Calculated properties

[HSE06+D3(BJ)] WSTe (space group P-6m2), Cl dopant on a Te site (Cl_Te), on 1 of 8 sublattice sites (remark: doubtful: it includes the strain energy of another functional's geometry): substitution energy = -0.26 eV
[r2SCAN] InAgAu(100) (space group I4mm), d_slab = 10.7 Å: ⟨dNN⟩ = 2.861 Å, distance between the top and bottom atomic planes of the slab = 9.254 Å, min. internuclear distance = 2.837 Å
[MACE-MPA-0 (machine-learned potential)] BiLaTe (space group Pnma), neutral antisite Bi on the Te sublattice (Bi_Te), 24-atom cell, μi = μi(pure element): formation energy E_f = 1.39 eV
[LDA] WSi (space group P4/nmm), Bi dopant on a Si site (Bi_Si), on 1 of 16 sublattice sites (remark: doubtful: it includes the strain energy of another functional's geometry): substitution energy = 4.10 eV
[HSE06] AuSb(001) (space group Pnma), d_slab = 11.2 Å: calculated band gap = 0.00 eV
[r2SCAN] Au5Ag2 (space group C2/c), (110) surface, 9.3 Å film: work function = 4.96 eV
[HSE06] AuNb8(101) (space group I4/mmm), d_slab = 6.4 Å: calculated band gap = 0.00 eV
[LDA] Pt5Nb4 (space group I4/mmm): calculated band gap = 0.00 eV